First-principles data

At the r²SCAN level, Tl solute in Ti at 600 K shows a free energy of segregation to grain boundaries of -0.370 eV, a segregation energy at the deepest site of -0.432 eV and a volume added per dissolved atom of 4.561 Å³.